Computed values

| formula | space group | functional | DFT-PBE0 energy gap Eg [eV] |
|---|---|---|---|
| LiMnCrF6 | P42nm | PBE0 | 5.37 |